Simulation summary

rhombohedral neodymium oxyfluoride; HSE06; theoretical band gap 5.0 eV
double perovskite SFRO in I4/m, (100) facet, 8.3 Å thick film; PBEsol (remark: doubtful); theoretical band gap 0.0 eV